formula, space group, system, functional, remark, result
PbMgP2, I-42d, -, vdW-DF-cx, -, CBM effective mass 0.05 m_e
Cu2Pt2Ba, I4/mmm, -, r²SCAN, -, calculated energy gap 0.00 eV
ZnCd2MgSO3, Pm, +1.6% axial strain along [010] at fixed cross-section, r²SCAN, -, softest optical mode frequency at q = 0 (negative if unstable) 65.47 1/cm
Li2Pd3Zn, P4/mmm, -, r²SCAN, -, softest optical mode frequency at q = 0 (negative if unstable) 82.00 1/cm
SnPdTe4, C2/m, -, rev-vdW-DF2, -, volume 29.9 Å^3/atom
MnCd3Te4, P-43m, -, HSE, not the ground state, max. Γ phonon freq. (computed cell) 180.2 1/cm; maximum spin magnetic moment on a single atom 4.646 μB; mixing energy relative to CdTe and MnTe in the F-43m structure -4.182 meV per atom
TiO (titanium(II) oxide), P-62m, ε_biax = -0.8% in the (10-10) plane, GGA-PBEsol, -, average DOS within approximately ±0.2 eV of the Fermi level 0.145 states/eV per atom; strain-induced change in total energy 1.925 meV per atom; ⟨σ_∥⟩ (tension positive) -3.854 GPa
SrSb2SnO6, R3, "ε_[0001] = +3%, uniaxial", HSE, -, calculated minimum direct energy gap 4.348 eV
Ag2RhMg3, P4/mmm, -, HSE, -, average DOS within approximately ±0.2 eV of the Fermi level 0.248 states/eV per atom
ScYAsTe, R3m, -, PET-OMat-S (machine-learned potential), -, Hill shear modulus 43.07 GPa; E_Hill 106.9 GPa; elastic stiffness coefficient c11 115.2 GPa; elastic stiffness coefficient c12 36.58 GPa; elastic stiffness coefficient c13 46.93 GPa; elastic stiffness coefficient c33 129.1 GPa
CuAl3P2S2, P-4m2, -, r²SCAN, -, "softest optical mode frequency at q = 0 (negative if unstable) 81.15 1/cm; average lattice thermal conductivity at room temperature 11.90 W m-1 K-1; phonon thermal conductivity perpendicular to the c-axis at room temperature 14.55 W m-1 K-1; κ_L,c(300 K) 6.608 W m-1 K-1; Tr(κ_L)/3 at room temperature with zero isotopic mass variance 11.95 W m-1 K-1"
GaAl3InCuO8, R3m, ε_biax = -0.5% in the (0001) plane, M06, -, calculated energy gap 2.24 eV
Ti2Hg, I4/mmm, -, OFR2, -, average DOS within approximately ±0.2 eV of the Fermi level 0.844 states/eV per atom; ⟨v_F⟩ 2.577 10⁵ m/s
Cu2Ta3, I4/mmm, at p = 4 GPa, AM05, -, average DOS within approximately ±0.2 eV of the Fermi level 0.555 states/eV per atom
MgAu2SiTe4, I-4, -, WC, -, formation energy from the elements -0.04 eV/atom
VLiNaKTe4, I-4, -, r2SCAN+D3(BJ), -, formation energy from the elements -0.75 eV/atom
IrSrAs, P6_3/mmc, -, PET-OMat-S (machine-learned potential), -, Hill shear modulus 26.35 GPa; E_Hill 71.19 GPa; elastic stiffness coefficient c11 154.0 GPa; elastic stiffness coefficient c12 112.5 GPa; elastic stiffness coefficient c13 40.65 GPa; elastic stiffness coefficient c33 88.26 GPa
AlGa2Ta, I4/mmm, -, PET-OMat-S (machine-learned potential), -, softest optical mode frequency at q = 0 (negative if unstable) 120.4 1/cm
Al2Ga4Sb3P3, P3m1, -, GGA-PBEsol, -, elastic stiffness coefficient c44 28.26 GPa; polycrystalline Poisson's ratio ν (Hill average) 0.261; empirical-model Hv 5.406 GPa; longitudinal wave speed c_L in a polycrystal 4.961 km/s; v_t (polycrystal) 2.823 km/s; θ_D from elastic constants 322.2 K
BiCa2Br, R-3m, -, MN15, -, calculated energy gap 1.79 eV
Ag4Cu4Ge, I4/mmm, -, HSE, -, average DOS within approximately ±0.4 eV of the Fermi level 0.224 states/eV per atom; mixing energy relative to Cu8Ge and Ag8Ge in the I4/mmm structure 88.81 meV per atom
TiMo3C2P2, P3m1, -, optPBE-vdW, -, formation energy from the elements -0.47 eV/atom
InScSe2, R3m, -, SevenNet-l3i5 (machine-learned potential), -, volume 26.0 Å^3/atom
W2V, I4/mmm, -, GGA-PBEsol, -, volume 14.7 Å^3/atom